DFT results

the ordered SrSe0.5S0.5(110) surface (P4/mmm) (15.5 Å thick) was studied in HSE06@PBE, where its electron affinity (EA) equals 1.83 eV.